Computed values

Crystal & Symmetry & System & Functional & Remark & Result \\
\hline
homogeneous gas reaction in which RhCl3 and BH3 swap ligands to yield RhHCl2 and BH2Cl & - & - & PW6B95-D3(BJ)//ωB97X-D3(BJ) & not checked against measurements; a ground state's spin is unsure; part of the path wasn't followed, so the barrier may be higher & enthalpy change at 298 K from the separated reactants to the singlet activated complex of step 1 of 2 -140.2 kJ mol⁻¹ \\
cubic BAs & F-43m & interstitial Mo, in the growth that favours it most, with chemical potentials relative to the elements of -0.86 eV for Mo & r2SCAN with HSE06 band edges & a lower state may be missing; not checked against measurements & E_form at the VBM (q = +2) 5.55 eV; E_form at the VBM (q = +1) 5.63 eV; E_form at the VBM (q = 0) 6.20 eV; E_form at the VBM (q = -1) 8.34 eV; defect formation energy with EF halfway between the VBM and CBM 6.20 eV \\
reaction Ge(OH)3-OH + F⁻ (Ge–O cleavage, aq) & - & 3 added explicit waters, c(etchant) = 1 mol/L, associative path instead of the lowest path located & r2SCAN-D4/SMD//B3LYP-D4 & this method missed its lab check & ΔG‡ at 25 °C (maximum rise in G from the reactants or any prior minimum) 55.1 kJ mol⁻¹ \\
InGaZnO4 (amorphous, low density, 4.75 g/cm³) & - & O atom (bonded to 1 In and 2 Ga; 3.97 Å from the defect) at interstitial H (charge -1; as a hydroxyl; nearest metals Zn at 2.6 Å, In at 2.8 Å, In at 2.8 Å, Zn at 2.9 Å and Zn at 3.1 Å) & r2SCAN & such values missed their lab check; a learned potential made the glass; it may ionize in a larger cell; metals trap two of the electrons, and in HSE06 such forms are almost never as stable as charge +1 & ¹⁷O C_Q 5.35 MHz; EFG asymmetry parameter η 0.60 \\
nitrided SiO2 on Si(001) & - & N atom (bonded to 3 Si at 1.75 to 1.78 Å; 3.4 Å from the defect's centre; 2.1 Å into the amorphous SiO2 from the interface) at a Si dangling bond (backed by three Si, a centre of the Pb family) (charge 0; spin moment 1 μB; 1.0 Å into the Si from the interface) in a stack & r2SCAN ΔSCF on HSE06 geometries & atoms' shifts narrowly missed their lab check; one small model of the interface; the mean of any spin-split line & N 1s core-electron binding energy (CEBE) from the Si VBM, anchored to one measured line 397.99 eV \\
unsupported 3-cation-layer Hf0.5Zr0.5O2 (011) slab cleaved from the antipolar Pbca phase & - & pristine surface, alternating planes of hafnium and zirconium, indexed using lattice parameters 10.0, 5.2 and 5.1 Å & PBEsol on r2SCAN+rVV10 geometries & not checked against measurements; the film left that phase as it relaxed, and what it became depends on the search & surface excess energy per unit area relative to the parent crystal, averaged over both sides 1.397 J/m^2; excess energy over the monoclinic bulk crystal (space group P21/c) 1101.6 meV per cation; vacuum-level difference ΔE_vac between the two sides (absolute value) 0.58 eV \\
Cu2O(100) with bridging OH at an areal density of 5.6/nm², standing in for copper's native oxide & - & reaction Hf(NEtMe)4 → Hf(NEtMe)3* + NEtMe* (with further changes of bonds; Hf(NEtMe)4 = tetrakis(ethylmethylamido)hafnium), cell footprint 1.43 nm² & optB88-vdW//r2SCAN+rVV10 & not checked against measurements; other bonds change too & reaction energy with the products still adsorbed and the surface annealed, referenced to the separated reactants -2.47 eV \\
the reaction TaI* → Ta* + I* on N-terminated ε-TaN(10-11) & - & - & optB88-vdW//rev-vdW-DF2 & this method puts whole depositions too far uphill & reaction energy for separately adsorbed reactants and products 0.27 eV \\
clean Ir(111) & - & O atom (bonded to C, and to Ir of the surface; accepting an H bond from O) of intact adsorbed hexafluoroacetylacetone (enol), adsorbate coverage of 0.98 per nm² & r2SCAN ΔSCF on r2SCAN+rVV10 geometries & its lab check passed, but had no case like this & BE(O 1s) relative to the Fermi edge with single-line experimental calibration 530.38 eV \\
Zn-Zr co-doped wurtzite AlN with 8.33% Zn and 8.33% Zr on the cation sites & - & (0001) film, εxx = εyy = -1%, single SQS cell (Al40Zn4Zr4N48) & r2SCAN & the same calculation in HSE06 missed its lab check & calculated electronic band gap (counting any defect levels) 2.75 eV \\
reaction B2* → 2 B* on Si-terminated C54-TiSi2(111) & - & - & optB88-vdW//rev-vdW-DF2 & the same calculation in rev-vdW-DF2 missed its lab check; the saddle has no imaginary mode on a rigid slab; the surface itself rearranges; the barrier may be too low, as DFT didn't follow the whole path & Ea from the adsorbed reactant 1.51 eV \\
dissociative attachment of a free electron to GeF2Cl (gas phase, products GeFCl⁻ and F) & - & - & r2SCAN-D4//ωB97X-D3(BJ) & not checked against measurements & thermochemical onset at 0 K 2.01 eV \\
amorphous InGaZnO_x (In/Ga/Zn molar ratio 1/3/6) & - & O atom (bonded to 1 In, 1 Ga and 2 Zn; 2.95 Å from the defect) at an O vacancy holding one H (charge +1; as H on metal; the missing O was bonded to 1 In, 1 Ga and 1 Zn; nearest metals Ga at 2.0 Å, Zn at 2.3 Å, In at 2.7 Å, Zn at 3.3 Å and Zn at 3.5 Å) & r2SCAN & such values missed their lab check; a learned potential made the glass; includes a lasting rearrangement of the glass; the sign means little, as η is near 1 & ¹⁷O C_Q -4.05 MHz; EFG asymmetry parameter η 0.94 \\
substrate-free HfO2 film with a thickness of 8 cation layers, cut parallel to the (011) plane of the polar Pca21 crystal & - & bulk P along [001], NH3 surface density of 1 per 37 Å² on each of the two faces & one-shot HSE06 on r2SCAN+rVV10 orbitals and geometries & not checked against measurements & ΔE_bulk of the parent phase relative to the m-phase (P21/c) 71.9 meV per cation \\
product complex of the gas-phase silylation MoCp(CO)2(NO) + SiH4 → Mo(SiH3)(CO)2(NO) + CpH & - & calculated as a singlet & ωB97X-D3(BJ) & - & length of the Mo–C bond that is cleaved in the reaction 2.27 Å; Mayer bond order for the molybdenum–carbon bond that undergoes cleavage in the reaction 2.07; length of the H–Si bond that is cleaved in the reaction 2.98 Å; Mayer bond order for the hydrogen–silicon bond that undergoes cleavage in the reaction 0.00; r(Mo–Si) for the bond made in the reaction 2.55 Å; MBO of the Mo–Si bond that forms in the reaction 0.66 \\
perovskite CaTiO3 with 3 Y for Ca and 3 Al for Ti in 8 formula units & - & one quasi-random cell, stress-free, space group P1, pseudocubic axes a ≤ b ≤ c & LDA & the same calculation in PBEsol on the r2SCAN+rVV10 structure missed its lab check & optical relative permittivity parallel to a 5.31; ε∞ (E ∥ b) 5.38; high-frequency relative permittivity parallel to the c axis 5.26 \\
AlN & - & substitutional tin impurity at the aluminum site, q = +1 & PBEsol (partly with r2SCAN force constants) + T-matrix & not checked against measurements; the defect's scattering is probably a little low; a weak resonance can come from the cell's size & resonant frequency of phonon–defect scattering 3.9 THz \\
the gas-phase reaction Si(nPr)(OMe)3 → SiH(nPr)(OMe)2 + HCHO & - & - & PBE0-D3(BJ) & not checked against measurements & ΔH‡ (298 K), one step 290.7 kJ mol⁻¹; Δ‡S (one step, 298 K, 1 bar) -28 J/(mol K) \\
monoclinic Ga2O3 & - & gallium monovacancy adjacent to a substitutional fluorine impurity at the oxygen site, charge -1, spin 1/2, on the Ga site with 4 O at a mean 1.84 Å and the O site with 3 Ga at a mean 1.91 Å, about Cs symmetry, nucleus: Ga with 4 O at 1.83 to 1.87 Å, 3.23 Å from the atom with the most spin, mean of 2 alike & HSE06 & the isotropic part lacks core polarization & smallest-magnitude principal value of the ⁶⁹Ga hyperfine tensor -2.14 MHz; ⁶⁹Ga principal hyperfine coupling constant (second largest in magnitude) -3.28 MHz; ⁶⁹Ga principal hyperfine coupling constant (largest in magnitude) -3.52 MHz \\
gaseous WI2⁻ & - & sextet, anion of: tungsten diiodide & ωB97X-D3(BJ) & - & Hirshfeld charge of the tungsten atom -0.13 e; q_Hirshfeld per I atom -0.44 e; Hirshfeld spin population ρ_spin(W) 4.59; integrated spin density on each I atom (Hirshfeld partitioning) 0.20 \\
the reaction Al(CH3)2I* → Al(CH3)2* + I* on Cu(111) & - & - & r2SCAN+rVV10//rev-vdW-DF2 & the same calculation in rev-vdW-DF2 missed its lab check; no saddle was found on the path; the top lies below the separated reactants or products & energy barrier of the proposed pathway from the adsorbed reactant 0.07 eV; peak energy of the proposed reaction pathway with respect to the gaseous reactant -1.97 eV \\
wurtzite AlN(0001) sandwiched between short-circuited Ti-terminated TiB2(0001) electrodes & - & tFE = 8 cation layers, TiB2 (AlB2 type) strained to match the FE, single domain, abrupt metal/FE interfaces & LDA on r2SCAN+rVV10 geometries & the same calculation in r2SCAN+rVV10 missed its lab check; includes any change in the interface's bonding & change in electron Schottky barrier height on polarization reversal (P away from minus toward the electrode) -1.84 eV \\
solid Hf(C5H5)(NMe2)2Cl & - & molecular crystal, space group P21/c, 4 formula units per primitive cell, hypothetical packing copied from the Ti analogue & r2SCAN-D4//rev-vdW-DF2 & the same calculation in rev-vdW-DF2 missed its lab check on differences between like compounds & energy of sublimation in the static-lattice approximation 83.5 kJ mol⁻¹; subl. enthalpy (298 K, ΔE_static − 2RT approximation) 78.5 kJ mol⁻¹; D4 vdW part of the vibrationless sublimation energy 49.7 kJ mol⁻¹ \\
reaction Ru(tmm)(CO)2* → Ru(CO)2* + tmm* on Ru(0001) precovered with 9.8 O per nm² & - & 1.02 nm² cell, tmm: trimethylenemethane & harmonic transition-state theory on r2SCAN+rVV10//rev-vdW-DF2 & the same calculation in rev-vdW-DF2 missed its lab check on clean surfaces' barriers; the layer rearranges into a higher form than its reference, and a lower one may exist; the barrier may be too low, as DFT didn't follow the whole path; DFT didn't follow the whole path & decadic logarithm of the forward rate coefficient in s⁻¹ at 200 °C -21.8; decadic logarithm of the forward rate coefficient in s⁻¹ at 300 °C -15.9; decadic logarithm of the forward rate coefficient in s⁻¹ at 400 °C -11.7; log10 of the backward rate constant in site⁻¹ s⁻¹ at 300 °C and unit coverages -22.4 \\